DFT results

Calculations on trigonal Cl9Cs3NpTl2 (space group P-3m1) with r2SCAN+U yield an unsigned on-site spin magnetic moment (Np, w/ SOC) of 2.75 μB.

Calculations on monoclinic K2PaPbS4 (space group P2/m) with r2SCAN+rVV10 yield an unsigned on-site spin magnetic moment (Pa, w/ SOC) of 0.85 μB.

With r2SCAN, we obtain for KLiReF6 (space group P-31c) an unsigned on-site spin magnetic moment (Re, w/ SOC) of 1.46 μB and a net spin magnetisation including spin-orbit coupling of 2.94 μB per formula unit.

Calculations on Li2UZr2Se6 (space group C2/m) with r2SCAN yield an unsigned on-site spin magnetic moment (U, w/ SOC) of 2.25 μB and an unsigned on-site spin magnetic moment (Zr, w/ SOC) of 0.28 μB.

Calculations on triclinic O6OsSr3 (space group P-1) with r2SCAN yield an unsigned on-site spin magnetic moment (Os, w/ SOC) of 0.83 μB.

With r2SCAN+rVV10, we obtain for Ba2ScNpSe6 (space group P21/c) an unsigned on-site spin magnetic moment (Np, w/ SOC) of 2.35 μB.

With r2SCAN, we obtain for monoclinic CuMnPt4 (space group P21/m) an unsigned on-site spin magnetic moment (Mn, w/ SOC) of 4.02 μB.

Calculations on tetragonal Hf2InNTi (space group P4/mmm) with r2SCAN yield an unsigned on-site spin magnetic moment (Ti, w/ SOC) of 0.51 μB.

With r2SCAN, we obtain for monoclinic CFe2MnSn (space group C2/m) an unsigned on-site spin magnetic moment (Mn, w/ SOC) of 2.85 μB and an unsigned on-site spin magnetic moment (Fe, w/ SOC) of 2.33 μB.

Calculations on monoclinic NpO8P2Rb (space group C2/m) with r2SCAN+U yield an unsigned on-site spin magnetic moment (Np, w/ SOC) of 1.69 μB and a net spin magnetisation including spin-orbit coupling of 1.87 μB per formula unit.

With r2SCAN+rVV10, we obtain for monoclinic EuI6KRb2 (space group C2/m) an unsigned on-site spin magnetic moment (Eu, w/ SOC) of 6.43 μB and a net spin magnetisation including spin-orbit coupling of 6.06 μB per formula unit.

With r2SCAN, we obtain for hexagonal FeGa3Hf2 (space group P63/mmc) an unsigned on-site spin magnetic moment (Fe, w/ SOC) of 2.48 μB.